DFT results

Within SCAN, NaAlTe2 (I4/mcm) (+3% uniaxial strain along [100]) (remark: doubtful) is found to have a direction-averaged hole mass m_h (harmonic mean) of 0.715 m_0.
Within PBE, a freestanding sheet of ScSbSeTe2 (uniaxial strain of -0.5% parallel to the shortest primitive vector) (remark: doubtful) is found to have an ionization potential (IP) of 5.77 eV.
A sheet of HfS2 was studied in HSE03, where its calculated E_gap equals 1.93 eV.
Experiment gives unstrained CrSe2 (octahedral coordination, P-3m1) a = 3.399, c = 5.915 Å. CrSe2 (P-3m1) (biaxially strained by -1.5% in the (0001) plane) was studied in rev-vdW-DF2, where its unit-cell edge length a equals 3.434 angstrom, its c-axis lattice parameter equals 5.729 angstrom, its ρ_calc equals 5.959 g/cm3, its average nearest-neighbour interatomic distance equals 2.470 angstrom, its minimum first-shell coordination distance d_min of Se equals 2.470 angstrom and its distance from Se to its farthest first-shell neighbor equals 2.470 angstrom.
Within PBE, Pb2Hg3S4Se (Imm2) (remark: doubtful) is found to have a direction-averaged hole mass m_h (harmonic mean) of 0.611 m_0.
Within RPBE, marcasite-type RuAs2 (Pnnm) is found to have a Hill shear modulus of 102.2 GPa, an E_Hill of 247.3 GPa, a ν_H of 0.210, a longitudinal sound speed in the polycrystalline material of 5.918 km/s and a transverse acoustic velocity v_T in polycrystalline form of 3.584 km/s.
ZrO2 (P42/nmc) was studied in PBE, where its lowest Γ-point phonon frequency excluding acoustic modes (imaginary reported as negative) equals 73.26 cm-1.
Within MACE-MPA-0 (machine-learned potential), ordered Hf0.4Zr0.2Ti0.4N (R-3m) (remark: without LO-TO splitting) is found to have a highest optical phonon frequency at Γ of 494 cm-1.